Calculated properties

Within HSE06, a substitutional antimony impurity at the phosphorus site (next to 2 Al and 2 B) in AlB₂P₂As in C2 (1 of 12 replaced) is found to have a calculated widest gap near the Fermi level of 1.194 eV and a calculated gap between filled and empty levels of 1.194 eV.

The (110) face of MgLaYAl in F4̄3m (10.6 Å thick layer) was studied in HSE06, where its work function equals 3.5 eV.

Within HISS, iron disilicide in P4/mmm is found to have a density of states within about 0.2 eV of the Fermi level of 0.235 states/eV per atom and a mean Fermi velocity of 3.426 10⁵ m/s.

A slab model of the (100) surface of Sc₂Au₂Zn₃ (approximately 9 Å thick, indexed in the unit cell of the ordered structure) was studied in vdW-DF-C09, where its density of states within about 0.2 eV of the Fermi level equals 0.765 states/eV per atom.

A two-dimensional structure of LiCdI₃ in C2/m (2L) was studied in HSE06+D3, where its mean distance to the nearest neighbour equals 2.806 Å, its height between the outermost atoms equals 22.03 Å and its mean spacing of the layers equals 11.94 Å.

Y2NiP in Amm2 was studied in SevenNet-0 (machine-learned potential), where its lowest optical phonon at the zone centre (negative if imaginary) equals 109.8 cm⁻¹.

The neutral magnesium vacancy (next to 3 Au, 5 Ca and 4 Mg) in Ca₂Mg₃Au₂Ga in Cm (periodic cell with 48 atoms) was studied in r2SCAN, where its mean outward shift of the defect site's first shell of neighbours equals -0.012 Å and its largest shift of a host atom equals 0.183 Å.

The (100) face of SrCa₂Pd₂ in P4/mbm (11.8 Å thick layer) was studied in WC (remark: doubtful: it includes the strain energy of another functional's geometry), where its surface energy equals 0.8 J/m2.

ZrNH in F4̄3m was studied in TASK, where its calculated band gap equals 2.6 eV.

Cs₂Rb₂Na₈As₃P in Fmm2 was studied in HSE06, where its formation energy equals -0.4 eV/atom.

TiTaAl in P6₃/mmc was studied in PBEsol, where its formation energy equals -0.3 eV/atom.

The neutral boron vacancy in NbPtB in Cmcm (periodic cell with 30 atoms) was studied in HSEsol, where its density of states within about 0.4 eV of the Fermi level equals 0.339 states/eV per atom.

SrRh₂Bi₂ in P2₁/m was studied in PET-OMAD-S (machine-learned potential), where its volume equals 24 Å³/atom.

The (001) face of HfPd₄Au₄ in I4/mmm (5.8 Å thick layer) was studied in r2SCAN, where its work function equals 4.8 eV.

Within LDA, ordered Pt₂Al₁.₅In₁.₅ in Cm is found to have a density of states within about 0.4 eV of the Fermi level of 0.207 states/eV per atom.

A substitutional tellurium impurity at the selenium site (3-fold site) in Cr₄SbSe₈ in R3̄m (1 of 16 replaced) was studied in AM05, where its density of states within about 0.4 eV of the Fermi level equals 0.435 states/eV per atom, its spin polarisation near the Fermi level equals 83.18 %, its net spin moment of the cell equals 22.15 μB and its largest spin moment on one atom equals 3.170 μB.

Within r2SCAN+rVV10, Pb₂VO₄ in I4/mmm is found to have a density of states within about 0.4 eV of the Fermi level of 0.240 states/eV per atom, a spin polarisation near the Fermi level of 97.78 % and a largest spin moment on one atom of 0.916 μB.

Hf₂S₃ in R3̄ was studied in HSE06, where its density of states within about 0.2 eV of the Fermi level equals 0.274 states/eV per atom.

Within optPBE-vdW, SrRh₂Sn₂ in P4/nmm is found to have a calculated band gap of 0.0 eV.

Neutral antisite tantalum on the magnesium sublattice in Mg₃TiTa₃N₈ in R3̄m (periodic cell with 30 atoms) was studied in r2SCAN+SOC (remark: doubtful: the average over energy may be far from the value at the Fermi level itself, and can even change the other way), where its density of states within about 0.4 eV of the Fermi level equals 0.209 states/eV per atom.

LaPtAu₃ in Imm2 was studied in HSE06, where its formation energy equals -0.6 eV/atom.

Within PBEsol, the (101) face of Mg₅Pt₃ in I4/mcm (9.4 Å thick layer) (remark: doubtful) is found to have a density of states within about 0.2 eV of the Fermi level of 0.412 states/eV per atom.

Within r2SCAN, NiNb2S4Se2 in C2/m is found to have a density of states within about 0.4 eV of the Fermi level of 0.162 states/eV per atom.

infinite-layer CaCuO₂ was studied in optPBE-vdW, where its density of states within about 0.4 eV of the Fermi level equals 0.181 states/eV per atom.

Within WC, neutral antisite vanadium on the tungsten sublattice (site 2 of 2) in V₂W₃N₅ in P6̄m2 (periodic cell with 40 atoms) is found to have a density of states within about 0.4 eV of the Fermi level of 0.417 states/eV per atom.

The (100) surface of Mg4PtCu in I422 (9.6 Å film) was studied in r2SCAN+D3(BJ)-ATM, where its density of states within about 0.2 eV of the Fermi level equals 0.413 states/eV per atom.

Within r2SCAN+D3(BJ), MgAgCl₃ in R3̄ (remark: doubtful) is found to have a hole mass (harmonic mean over directions) of 2.258 m_e.

Within r2SCAN+D3(BJ), a two-dimensional structure of Sn₂ZnO₃ in Pmmn (2L) is found to have an ionization energy of 4.7 eV.

Within RS-DDH, orthorhombic barium disilicide is found to have a calculated widest gap near the Fermi level of 1.242 eV and a calculated gap between filled and empty levels of 1.242 eV. Experimentally, it has a band gap of 1.3 eV.

Within vdW-DF-cx, the (010) surface of Mg5Rh6Sn in Cmmm (19.7 Å film) (remark: doubtful: it includes the strain energy of another functional's geometry) is found to have a surface energy of 1.9 J/m2.

The (11-20) surface of PtCu2 in P-3m1 (6.7 Å film) was studied in r2SCAN+SOC, where its work function equals 4.6 eV.

A substitutional phosphorus impurity at the sulfur site (site 1 of 7) in Mg₂Zn₆S₇Se in Pm (1 of 14 replaced) was studied in r2SCAN+D3(BJ)-ATM, where its substitution energy equals 2.8 eV.